Simulation summary

| crystal | space group | theory | refractive index at 589 nm (at 5° from c) | refractive index at 589 nm (along b) | refractive index at 589 nm (nearly perpendicular to the bc plane) |
|---|---|---|---|---|---|
| CdZn2Se3 | Cc | r²SCAN+rVV10 shifted to the HSE06 gap | 2.77 | 2.78 | 2.79 |